Calculated properties

HfFeMnN3 (Cm, monoclinic)
functional: r²SCAN
volume: 12 Å³ per atom

CrTa17C9 (P3m1, trigonal)
functional: r²SCAN
volume: 14 Å³ per atom

Mn3InGaAs4 (P3m1)
functional: r2SCAN+rVV10
volume: 20 Å³ per atom

NbAlPtO6 (P-1, triclinic)
functional: r²SCAN
volume: 10 Å³ per atom